Simulation summary

compound; system; theory; remark; net QTAIM charge on the adsorbate [e]; ΔΦ_ads [eV]; largest harmonic frequency of the adsorbed species [cm^-1]
Co(iPr-dad)2 adsorbed on Co/Si-terminated CoSi(100) precovered with 3.8 I per nm²; 1.56 nm² cell, iPr-dad: 1,4-diisopropyl-1,4-diazabutadiene; rev-vdW-DF2; the search may have missed a lower arrangement of the layer; 0.61; -1.33; 3101